NiAu$_5$Cu$_6$ (#65) by HISS → DOS near E$_F$ (about ±0.4 eV) 0.198 states/eV per atom
Y$_6$InTe$_5$ (#12), Vac$_\text{Te}^{0}$ center (site 1 of 3), 36-atom supercell by PBEsol → DOS near E$_F$ (about ±0.4 eV) 0.448 states/eV per atom